Simulation summary

hybrid DFT (HSE06) run on gallium nitride GaN, defect pair of a substitutional manganese impurity at the gallium site and a substitutional boron impurity at the gallium site, charge 0, spin 2, about C1 symmetry, nucleus: Ga with 4 N at 1.92 to 1.95 Å, 3.2 Å from the atom with the most spin (remark: the isotropic part lacks core polarization) finished: isotropic hf interaction constant a of ⁶⁹Ga = 12.2 MHz, ⁶⁹Ga anisotropic hyperfine parameter b (A∥ = a + 2b) = 0.90 MHz
DD-PBE0 on HSE06 geometries run on beta-Ga2O3 (C2/m), Be on Ga's site next to Ge on Ga's site, charge +1, spin 1/2, on the Ga site with 4 O at a mean 1.84 Å and the Ga site with 4 O at a mean 1.84 Å, about C1 symmetry, nucleus: Ga with 4 O at 1.84 to 1.87 Å, 3.35 Å from the atom with the most spin (remark: the isotropic part lacks core polarization) finished: isotropic hf interaction constant a of ⁶⁹Ga = -3.67 MHz, ⁶⁹Ga anisotropic hyperfine parameter b (A∥ = a + 2b) = 0.41 MHz